First-principles data

## GdCrO4, (110) film, about 10 Å thick
DFT-r2SCAN results
calculated band gap: 0.00 eV